| crystal | system | method | result |
|---|---|---|---|
| alpha-NiMoO4 | molybdenum-site cobalt (Co_Mo) (site 2 of 2), 1 out of 4 | GGA-PBEsol | cell spin magnetic moment 10.94 μ_B; maximum spin magnetic moment on a single atom 2.102 μ_B |
| Mn4Al3 | (001) surface slab, ~10 Å slab cut parallel to {100} of the cubic parent structure, with Cd occupying the outermost Al sites | TASK | theoretical energy band gap 0.00 eV |